mcconnellite (copper(I) chromite) (start: r²SCAN) was studied in DFT (r²SCAN), where its r²SCAN bandgap before the G₀W₀ correction equals 1.94 eV.
Within derived from DFT (r²SCAN), Li2Ti3O7 (lithium trititanate) [P2_1/m] is found to have a r²SCAN bandgap before the G₀W₀ correction of 3.55 eV.
Ba3ZrNb2O9 [P6_3/mmc] (start: r²SCAN) was studied in derived from DFT (r²SCAN), where its r²SCAN bandgap before the G₀W₀ correction equals 0.57 eV.
Cd3TeS2 [Fdd2] was studied in derived from DFT (r²SCAN), where its r²SCAN bandgap before the G₀W₀ correction equals 1.19 eV.
monoclinic divanadium trioxide (start: r²SCAN) was studied in DFT (r²SCAN), where its r²SCAN bandgap before the G₀W₀ correction equals 0.09 eV.
ordered CdTe0.5Se0.25S0.25 [I-42m] was studied in derived from DFT (r²SCAN), where its r²SCAN bandgap before the G₀W₀ correction equals 0.94 eV.
K2Sr3Br8 [C2/m] was studied in derived from DFT (r²SCAN), where its r²SCAN bandgap before the G₀W₀ correction equals 5.22 eV.
Within derived from DFT (r²SCAN), LiGaO2 (lithium metagallate) [Pna2_1] is found to have a r²SCAN bandgap before the G₀W₀ correction of 3.97 eV.
Within derived from DFT (r²SCAN), lanarkite-type lead oxymolybdate is found to have a r²SCAN bandgap before the G₀W₀ correction of 3.11 eV.
Within derived from DFT (r²SCAN), Hg2CdZnS4 [I-42m] is found to have a r²SCAN bandgap before the G₀W₀ correction of 0.80 eV.
Within derived from DFT (r²SCAN), andalusite (Al2SiO5) is found to have a r²SCAN bandgap before the G₀W₀ correction of 5.70 eV.
Sr4Ti3Nb2O15 [R-3m] was studied in derived from DFT (r²SCAN), where its r²SCAN bandgap before the G₀W₀ correction equals 2.17 eV.
Y3CuSiS7 [P6_3] was studied in derived from DFT (r²SCAN), where its r²SCAN bandgap before the G₀W₀ correction equals 2.07 eV.
Within derived from DFT (r²SCAN), Ca2SnO4 (dicalcium stannate) [Pbam] is found to have a r²SCAN bandgap before the G₀W₀ correction of 3.52 eV.
Within derived from DFT (r²SCAN), Ba3Ga4O9 [P-1] is found to have a r²SCAN bandgap before the G₀W₀ correction of 3.62 eV.
Within DFT (r²SCAN), Na4CuO3 [Cc] (start: r²SCAN) is found to have a r²SCAN bandgap before the G₀W₀ correction of 1.02 eV.
Within derived from DFT (r²SCAN), wurtzite-stannite Cu2MgSiS4 is found to have a r²SCAN bandgap before the G₀W₀ correction of 2.18 eV.
Within derived from DFT (r²SCAN), Al2GeO5 [Pnnm] is found to have a r²SCAN bandgap before the G₀W₀ correction of 4.56 eV.
Within derived from DFT (r²SCAN), Ga2SnTe [I-42d] is found to have a r²SCAN bandgap before the G₀W₀ correction of 0.38 eV.
Within derived from DFT (r²SCAN), Cs2HgSiTe4 [I-42m] is found to have a r²SCAN bandgap before the G₀W₀ correction of 1.21 eV.
Within DFT (r²SCAN), K3V3O8 [P-3m1] (start: r²SCAN) is found to have a r²SCAN bandgap before the G₀W₀ correction of 0.83 eV.
BaCd2O3 [Cmcm] was studied in derived from DFT (r²SCAN), where its r²SCAN bandgap before the G₀W₀ correction equals 1.29 eV.
Within derived from DFT (r²SCAN), Cd2SnO4 (dicadmium stannate) [Pbam] is found to have a r²SCAN bandgap before the G₀W₀ correction of 1.13 eV.
Within derived from DFT (r²SCAN), Ag2CdSiS4 [Pmn21] is found to have a r²SCAN bandgap before the G₀W₀ correction of 1.52 eV.